Calculated properties

Crystal  Space group  System  Theory  Result
monoclinic Ir3Te4S2  C2/m, #12  193Ir Mössbauer effect  r2SCAN meta-GGA  mean isomer shift δ with respect to metallic iridium -0.66 mm/s
orthorhombic zirconium iridium arsenide (ZrIrAs)  Imm2, #44  -  r2SCAN meta-GGA  Ir–As nearest-neighbor distance 2.42 Å; Zr–As nearest-neighbor distance 2.83 Å